ordered CuIn0.5Ga0.5S2 [I-4], at a temperature of 600 K; r²SCAN; phonon thermal conductivity along the a axis 3.5 W m⁻¹ K⁻¹; κ_L,b 3.5 W m⁻¹ K⁻¹; lattice thermal conductivity along the c axis 3.3 W m⁻¹ K⁻¹
B-type AlP3O9 [P21/c], at 300 K; r²SCAN; κ_ph 3.3 W m⁻¹ K⁻¹; κ_lat without phonon-isotope scattering 3.3 W m⁻¹ K⁻¹; lattice thermal conductivity at a grain size of 100 nm 2.5 W m⁻¹ K⁻¹; thermal diffusivity due to phonons 1.9 mm²/s; volumetric specific heat at constant volume 1.75 MJ/(m³ K); heat-capacity-weighted mean anharmonic linewidth relative to frequency (%) 1.9
AlSiO3(OH) [P2_1/c], at a temperature of 300 K; r²SCAN; phonon thermal conductivity along the a axis 12 W m⁻¹ K⁻¹; κ_L,b 13 W m⁻¹ K⁻¹; lattice thermal conductivity along the c axis 21 W m⁻¹ K⁻¹
Dy3CuGeS7 [P6_3], at a temperature of 300 K; r²SCAN; phonon thermal conductivity along the a axis 1.9 W m⁻¹ K⁻¹; κ_L,b 1.9 W m⁻¹ K⁻¹; lattice thermal conductivity along the c axis 2.1 W m⁻¹ K⁻¹
K5AuO2I2 [Pbam], at 300 K; r²SCAN+rVV10; κ_ph 1.1 W m⁻¹ K⁻¹; κ_lat without phonon-isotope scattering 1.1 W m⁻¹ K⁻¹; lattice thermal conductivity at a grain size of 100 nm 0.88 W m⁻¹ K⁻¹; thermal diffusivity due to phonons 0.73 mm²/s; volumetric specific heat at constant volume 1.44 MJ/(m³ K); heat-capacity-weighted mean anharmonic linewidth relative to frequency (%) 3.9
Gd2HfO5 [C2/c], at 600 K; r²SCAN; κ_ph 1.3 W m⁻¹ K⁻¹; κ_lat without phonon-isotope scattering 1.3 W m⁻¹ K⁻¹; lattice thermal conductivity at a grain size of 100 nm 1.3 W m⁻¹ K⁻¹; thermal diffusivity due to phonons 0.50 mm²/s; volumetric specific heat at constant volume 2.70 MJ/(m³ K); heat-capacity-weighted mean anharmonic linewidth relative to frequency (%) 7.9
LaCr4Se8 [R-3m], at a temperature of 600 K; r²SCAN (remark: metallic, and in good metals electrons carry most of the heat; the lattice part leaves out scattering by electrons, so may be too high); phonon thermal conductivity along the a axis 1.6 W m⁻¹ K⁻¹; κ_L,b 1.6 W m⁻¹ K⁻¹; lattice thermal conductivity along the c axis 0.72 W m⁻¹ K⁻¹
ordered BeSnAs1.5P0.5 [C2], at a temperature of 600 K; r²SCAN; phonon thermal conductivity along the a axis 10 W m⁻¹ K⁻¹; κ_L,b 11 W m⁻¹ K⁻¹; lattice thermal conductivity along the c axis 11 W m⁻¹ K⁻¹
ordered CuGa0.5Al0.5S2 [I-4], at a temperature of 300 K; r²SCAN; phonon thermal conductivity along the a axis 8.3 W m⁻¹ K⁻¹; κ_L,b 8.3 W m⁻¹ K⁻¹; lattice thermal conductivity along the c axis 8.0 W m⁻¹ K⁻¹
orthorhombic Cu2GeSe3 [Imm2], at a temperature of 300 K; r²SCAN; phonon thermal conductivity along the a axis 5.7 W m⁻¹ K⁻¹; κ_L,b 5.8 W m⁻¹ K⁻¹; lattice thermal conductivity along the c axis 5.3 W m⁻¹ K⁻¹; vs measured: thermal conductivity 2.4 W/(m K) (polycrystal, 298 K)
Al2BiSb [I-42d], at 600 K; r²SCAN+rVV10; phonon thermal conductivity along the a axis 8.0 W m⁻¹ K⁻¹; κ_L,b 8.0 W m⁻¹ K⁻¹; lattice thermal conductivity along the c axis 7.2 W m⁻¹ K⁻¹
Sr4Zr4O11 [P1], at a temperature of 300 K; r²SCAN; phonon thermal conductivity along the a axis 2.3 W m⁻¹ K⁻¹; κ_L,b 2.2 W m⁻¹ K⁻¹; lattice thermal conductivity along the c axis 2.3 W m⁻¹ K⁻¹
Ca2NiTeO6 [P2_1/c], at a temperature of 600 K; r²SCAN+U; phonon thermal conductivity along the a axis 2.9 W m⁻¹ K⁻¹; κ_L,b 2.8 W m⁻¹ K⁻¹; lattice thermal conductivity along the c axis 3.0 W m⁻¹ K⁻¹
OsPS [P2_1/c], at a temperature of 600 K; r²SCAN; phonon thermal conductivity along the a axis 18 W m⁻¹ K⁻¹; κ_L,b 17 W m⁻¹ K⁻¹; lattice thermal conductivity along the c axis 20 W m⁻¹ K⁻¹
Ca2FeGaO5 [Pnma], at a temperature of 600 K; r²SCAN+U; κ_ph 2.2 W m⁻¹ K⁻¹; κ_lat without phonon-isotope scattering 2.2 W m⁻¹ K⁻¹; lattice thermal conductivity at a grain size of 100 nm 2.0 W m⁻¹ K⁻¹; thermal diffusivity due to phonons 0.69 mm²/s; volumetric specific heat at constant volume 3.15 MJ/(m³ K); heat-capacity-weighted mean anharmonic linewidth relative to frequency (%) 7.7
MgZrIrIn [F-43m], at a temperature of 300 K; r²SCAN; κ_ph 5.8 W m⁻¹ K⁻¹; κ_lat without phonon-isotope scattering 5.9 W m⁻¹ K⁻¹; lattice thermal conductivity at a grain size of 100 nm 4.3 W m⁻¹ K⁻¹; thermal diffusivity due to phonons 2.7 mm²/s; volumetric specific heat at constant volume 2.16 MJ/(m³ K); heat-capacity-weighted mean anharmonic linewidth relative to frequency (%) 1.2
ZnInON [Pmc2_1], at a temperature of 600 K; r²SCAN; κ_ph 12 W m⁻¹ K⁻¹; κ_lat without phonon-isotope scattering 12 W m⁻¹ K⁻¹; lattice thermal conductivity at a grain size of 100 nm 7.2 W m⁻¹ K⁻¹; thermal diffusivity due to phonons 4.2 mm²/s; volumetric specific heat at constant volume 2.85 MJ/(m³ K); heat-capacity-weighted mean anharmonic linewidth relative to frequency (%) 2.4
V4S9Br4 [P4/nmm], at 300 K; r²SCAN+rVV10; κ_ph 1.7 W m⁻¹ K⁻¹; κ_lat without phonon-isotope scattering 1.7 W m⁻¹ K⁻¹; lattice thermal conductivity at a grain size of 100 nm 1.2 W m⁻¹ K⁻¹; thermal diffusivity due to phonons 1.1 mm²/s; volumetric specific heat at constant volume 1.48 MJ/(m³ K); heat-capacity-weighted mean anharmonic linewidth relative to frequency (%) 1.4
CrVAsO6 [P42nm], at 300 K; r²SCAN+U; κ_ph 26 W m⁻¹ K⁻¹; κ_lat without phonon-isotope scattering 26 W m⁻¹ K⁻¹; lattice thermal conductivity at a grain size of 100 nm 13 W m⁻¹ K⁻¹; thermal diffusivity due to phonons 8.6 mm²/s; volumetric specific heat at constant volume 2.99 MJ/(m³ K); heat-capacity-weighted mean anharmonic linewidth relative to frequency (%) 0.93
Mg3V2O8 [Cmce], at a temperature of 300 K; r²SCAN; phonon thermal conductivity along the a axis 9.3 W m⁻¹ K⁻¹; κ_L,b 8.6 W m⁻¹ K⁻¹; lattice thermal conductivity along the c axis 11 W m⁻¹ K⁻¹
BaZnOSe [P3m1], at a temperature of 300 K; r²SCAN; phonon thermal conductivity along the a axis 3.5 W m⁻¹ K⁻¹; κ_L,b 3.5 W m⁻¹ K⁻¹; lattice thermal conductivity along the c axis 2.8 W m⁻¹ K⁻¹
ThNCl [P4/nmm], at a temperature of 600 K; r²SCAN; phonon thermal conductivity along the a axis 5.5 W m⁻¹ K⁻¹; κ_L,b 5.5 W m⁻¹ K⁻¹; lattice thermal conductivity along the c axis 0.94 W m⁻¹ K⁻¹
Ba2Cd2Sb3 [C2/m], at a temperature of 300 K; r²SCAN+rVV10; κ_ph 1.3 W m⁻¹ K⁻¹; κ_lat without phonon-isotope scattering 1.4 W m⁻¹ K⁻¹; lattice thermal conductivity at a grain size of 100 nm 0.96 W m⁻¹ K⁻¹; thermal diffusivity due to phonons 1.1 mm²/s; volumetric specific heat at constant volume 1.20 MJ/(m³ K); heat-capacity-weighted mean anharmonic linewidth relative to frequency (%) 2.2
Ca2AlVO5 [Cm], at 300 K; r²SCAN+U; phonon thermal conductivity along the a axis 4.3 W m⁻¹ K⁻¹; κ_L,b 3.2 W m⁻¹ K⁻¹; lattice thermal conductivity along the c axis 4.4 W m⁻¹ K⁻¹